Computed values

| Crystal | Space group | Theory | Remark | Energy of mixing from CdHg2Se3 and CdHg2S3 in the Cc structure [meV/atom] |
|---|---|---|---|---|
| Cd2Hg4Se5S | P1 | HSE06 | doubtful: it includes the strain energy of another functional's geometry | 3.461 |
| Cd2Hg4Se3S3 | P1 | HSE06 | doubtful: it includes the strain energy of another functional's geometry | 7.003 |
| Cd2Hg4SeS5 | P1 | r²SCAN | - | 4.503 |